DFT results

According to DFT (r2SCAN), Pt2Mo-type VNi2 (space group Immm) has a net magnetic moment of 0.00 μB per atom.

At the DFT (r2SCAN) level, the nickel iridium germanide NiIrGe2 (space group No. 14) shows a net magnetic moment of 0.00 μB per atom.